First-principles data

Q: What does DD-PBE0 on HSE06 geometries give for the germanium-fluorine pair (GeY–FO) in cubic Y2O3 in Ia-3 (charge -1, spin 1/2, on the Y site with 6 O at a mean 2.28 Å, about C1 symmetry, nucleus: Ge with 2 O at 1.89 to 1.92 Å, part of the defect and with the most spin)?
A: The quadrupole coupling eQVzz/h of ⁷³Ge is -44.6 MHz and the net spin on the atom (in its Voronoi cell) is 0.542 electrons.

Q: What does HSE06 give for a silver-for-germanium substitution (AgGe) in rutile GeO2 (charge -1, spin 1, about D2h symmetry, nucleus: Ge with 6 O at 1.82 to 1.92 Å, 3.46 Å from the atom with the most spin, mean of 4 alike)?
A: The quadrupole coupling eQVzz/h of ⁷³Ge is 30.4 MHz, the field-gradient asymmetry η is 0.48, the net spin on the atom (in its Voronoi cell) is 0.002 electrons, the net p spin on the atom (in its PAW sphere) is 0.001 electrons and the net d spin on the atom (in its PAW sphere) is 0.001 electrons.

Task: estimate the HSE06 result for Ge on Zr's site next to interstitial F in monoclinic ZrO2 in P21/c (charge 0, spin 1/2, about C1 symmetry, nucleus: Ge with 4 O at 1.80 to 1.83 Å, part of the defect, 3.57 Å from the atom with the most spin) (remark: a lower, rearranged state exists).
Answer: quadrupole coupling eQVzz/h of ⁷³Ge -32.9 MHz, field-gradient asymmetry η 0.12 and net spin on the atom (in its Voronoi cell) 0.000 electrons

Task: estimate the DD-PBE0 on HSE06 geometries result for Ge on Al's site next to N on O's site in α-Al2O3 in R-3c (charge -1, spin 1/2, about C1 symmetry, nucleus: Ge with 1 N at 1.79 Å and 4 O at 1.98 to 2.21 Å, part of the defect and with the most spin) (remark: this charge is never the stable one).
Answer: quadrupole coupling eQVzz/h of ⁷³Ge 114 MHz and net spin on the atom (in its Voronoi cell) 0.432 electrons

Task: estimate the HSE06 result for the vacancy-germanium pair (VAl–GeAl) in 2H-AlN (charge 0, spin 1, about C1 symmetry, nucleus: Ge with 4 N at 1.79 to 1.90 Å, part of the defect, 3.75 Å from the atom with the most spin).
Answer: quadrupole coupling eQVzz/h of ⁷³Ge 35.8 MHz, field-gradient asymmetry η 0.22, net spin on the atom (in its Voronoi cell) 0.000 electrons and net d spin on the atom (in its PAW sphere) 0.001 electrons